amorphous InGaZnO4, In atom (neighbours O at 2.07, 2.11, 2.19, 2.27, 2.28 and 2.33 Å; nearest metal Zn at 2.99 Å; 6.43 Å from the defect) at an O vacancy holding one H (charge 0; as H on metal; the missing O was bonded to 1 In, 2 Ga and 1 Zn; nearest metals Ga at 1.8 Å, Zn at 2.1 Å, In at 2.3 Å, Ga at 2.4 Å and In at 3.3 Å) by r2SCAN (remark: not checked against measurements; a learned potential made the glass; it may ionize in a larger cell; this method's Ga and In couplings were 30 to 70% too small in two measured radicals; the isotropic part lacks core polarization; this form is never the stable one in HSE06) => isotropic ¹¹⁵In hyperfine coupling 80.2 MHz, principal ¹¹⁵In hyperfine value (smallest in size) 79.0 MHz, principal ¹¹⁵In hyperfine value (middle in size) 79.3 MHz, principal ¹¹⁵In hyperfine value (largest in size) 82.2 MHz